{"compound": "NaHSe (sodium hydroselenide)", "space_group": "P2₁/m", "system": "sheared by +2.25% between the [001] and [010] axes", "method": "GGA-PBEsol", "strain-induced change in total energy [meV per atom]": 0.149, "shear stress [GPa]": 0.116}
{"compound": "FeSi-type ruthenium monosilicide", "space_group": "P2₁3", "system": "biaxially strained by +1.5% in the (111) plane", "method": "r²SCAN", "strain-induced change in total energy [meV per atom]": 8.310, "average in-plane stress (tensile positive) [GPa]": 6.669}
{"compound": "Y6Ag4AlGa", "space_group": "C2/m", "system": "+2.4% biaxial strain in the (010) plane", "method": "PET-MAD-S 1.6 (machine-learned potential)", "strain-induced change in total energy [meV per atom]": 9.751, "average in-plane stress (tensile positive) [GPa]": 2.664}
{"compound": "cubic perovskite strontium tin oxide", "system": "biaxially strained by -1.5% in the (111) plane", "method": "SG4", "strain-induced change in total energy [meV per atom]": 5.915, "average in-plane stress (tensile positive) [GPa]": -4.540}
{"compound": "MnPb₄", "space_group": "Fmmm", "system": "biaxially strained by -1% in the (001) plane", "method": "CHGNet 0.3.0 (machine-learned potential)", "remark": "not the ground state", "strain-induced change in total energy [meV per atom]": 0.793, "average in-plane stress (tensile positive) [GPa]": -0.410}
{"compound": "In2Ga5PSb6", "space_group": "R3m", "system": "+2.4% uniaxial strain along [0001]", "method": "r²SCAN", "strain-induced change in total energy [meV per atom]": 5.038, "uniaxial stress σ (positive in tension) [GPa]": 2.323}
{"compound": "stannite-type CdCu₂SiTe₄", "system": "biaxially strained by +2.4% in the (110) plane", "method": "PET-OMat-S (machine-learned potential)", "strain-induced change in total energy [meV per atom]": 8.604, "average in-plane stress (tensile positive) [GPa]": 1.980}
{"compound": "Au₃Cu₂", "space_group": "P3̄m1", "system": "+3.6% [112̄0] uniaxial strain, lateral dimensions fixed", "method": "MACE-MPA-0 (machine-learned potential)", "strain-induced change in total energy [meV per atom]": 8.277, "uniaxial stress σ (positive in tension) [GPa]": 4.132}